Calculated properties

One impact of a neutral 8 eV He atom on pristine tungsten (100) surface (normal incidence, impact parameters 1.41 and 1.74 Å to two top-layer W atoms, slab at 0 K, depth measured from the topmost host atom, positive inward) was studied in r2SCAN molecular dynamics (remark: the total energy wasn't well conserved; one trajectory, not a mean), where its gain in potential energy (at 0.7 fs) equals 0.05 eV, its gain in potential energy (at 4 fs) equals 0.19 eV, its gain in potential energy (at 7.3 fs) equals 0.55 eV, its gain in potential energy (at 10.8 fs) equals 1.45 eV, its gain in potential energy (at 14.6 fs) equals 3.85 eV and its gain in potential energy (at 19.7 fs) equals 5.46 eV.